DFT results

| crystal | symmetry | case | functional | remark | formation energy with the Fermi level at midgap [eV] |
|---|---|---|---|---|---|
| mohite (Cu2SnS3) | - | point defect Sb_Sn, at the chemical potential limit most favorable to the defect | r2SCAN with HSE06 band edges | further charges may be stable | 1.16 |
| Y6TeO12 | R-3 | Te on Y's site, in the growth that favours it most | r2SCAN with HSE06 band edges | further charges may be stable | 0.39 |